First-principles data

Task: estimate the GGA-PBEsol result for the Σ57 (871)[-111] symmetric tilt grain boundary in fcc Ir (remark: not checked against measurements).
Answer: W_sep 5.04 J m⁻²

Q: What does r²SCAN give for the Σ5 (001) twist grain boundary in CsCl-type RuAl (remark: not checked against measurements; a lower structure may exist; the work of separation may be too high)?
A: The W_sep is 3.80 J m⁻².

Q: What does r²SCAN give for the Σ53 (950)[001] symmetric tilt grain boundary in fcc Cu (remark: not checked against measurements)?
A: The W_sep is 2.86 J m⁻².

Task: estimate the GGA-PBEsol result for CsCl-type NiAl(110) / 6.9 B atoms nm⁻² / CsCl-type NiAl(110) (listed from the bottom up, close-packed rows parallel) (remark: the same calculation in r2SCAN missed its lab check; an idealized interface; the parted faces rebuild; a lower structure may exist).
Answer: work of separation W_sep at the weakest plane 3.45 J m⁻²

Q: What does RPBE give for the metal-to-metal interface of bcc W(110) with an interfacial B dose of 12.3 × 10¹⁴ at/cm² (listed from the bottom up, close-packed rows parallel) (remark: the same calculation in r2SCAN missed its lab check; an idealized interface; the parted faces rebuild)?
A: The work of separation W_sep at the weakest plane is 4.85 J m⁻².

Task: estimate the RPBE result for the interface between two C11b MoSi2(110) slabs with an interlayer of 7.1 C atoms per nm² (listed from the bottom up, close-packed rows parallel) (remark: the same calculation in r2SCAN missed its lab check; an idealized interface; a lower structure may exist).
Answer: work of separation W_sep at the weakest plane 2.64 J m⁻²

Q: What does GGA-PBEsol give for the Σ61 (11 1 0)[001] symmetric tilt grain boundary in bcc Ta (remark: not checked against measurements)?
A: The W_sep is 4.73 J m⁻².

Task: estimate the r²SCAN result for Σ3 (112)/(112)[1-10] symmetric tilt GB of fcc Al (remark: not checked against measurements).
Answer: W_sep 1.65 J m⁻²

Q: What does GGA-PBEsol give for the Σ49 (9-14)[11-2] symmetric tilt grain boundary in fcc Rh (remark: not checked against measurements)?
A: The W_sep is 4.28 J m⁻².

Task: estimate the GGA-PBEsol result for the bcc Mo(110) / 7.1 H atoms per nm² / bcc Mo(110) junction (listed from the bottom up, close-packed rows parallel) (remark: the same calculation in r2SCAN missed its lab check; an idealized interface).
Answer: work of separation W_sep at the weakest plane 4.75 J m⁻²

Q: What does r²SCAN give for the hcp Ru(10-10)/6.9 N atoms per nm²/hcp Ru(10-10) junction (listed from the bottom up, close-packed rows parallel) (remark: this method missed its lab check; an idealized interface; it has moments that may be an artifact)?
A: The work of separation W_sep at the weakest plane is 3.80 J m⁻².

Q: What does GGA-PBEsol give for the Σ5 (430)/(100)[001] asymmetric tilt grain boundary in diamond-cubic C (remark: not checked against measurements)?
A: The W_sep is 8.44 J m⁻².